compound, case, functional, remark, F 1s XPS chemical shift referenced to the F atom bonded to C in the free CF2 molecule [eV], "F 1s CLS in the initial-state approximation, relative to F bonded to C in isolated CF2 molecules [eV]", "F 1s BE shift due to final-state effects, referenced to F bound to C in CF2 vapor [eV]"
Si(110):H with a single H on every topmost Si atom, "F atom (in CHF2; bonded to C; one of 2 alike) of reacted CF2 (turned into CHF2 (with H from the slab, on Si)), areal coverage of 0.80 per square nanometer", r2SCAN ΔSCF on r2SCAN+rVV10 geometries, not checked against measurements; other products may be lower, -4.34, -2.03, -2.31